Calculated properties

crystal	symmetry	case	theory	theoretical bandgap [eV]
Zn2MnI6	P-31m	-	PBEsol+DMFT	2.4
AgZn$_{2}$AlS$_{2}$O$_{2}$	Fmm2, #42	-	PBE0	1.9
Pb$_{2}$CdSn$_{2}$S$_{5}$	R-3m, #166	biaxial ε$_{∥}$ = -0.75%, (0001) plane	hybrid DFT (HSE06)	0.5
La2YCl3	C2/m	-	DFT (LDA)	0.0
In4GaAs3Sb2	R3m	-	HSE12s	0.0
MgZn2S3	P3m1	at 0.5 GPa	hybrid DFT (HSE06)	3.6
Cs$_{2}$KRbAu$_{2}$P$_{2}$	Pm, #6	-	HISS+SOC	1.4
BaAlGaO$_{4}$	Cc, #9	-	DD-RSH-CAM	7.3
Sr$_{2}$ZnSe$_{2}$F$_{2}$	P-4m2, #115	-	RS-DDH	3.7
MgPdCuGa	F-43m, #216	constrained to the MgPdCuSi lattice	hybrid DFT (HSE06)	0.0
Sn$_{2}$Ge$_{2}$STe$_{3}$	R3m, #160	-	DFT (LDA)	0.2
MgSiPAs	Cc, #9	-	DD-r²SCANH	2.1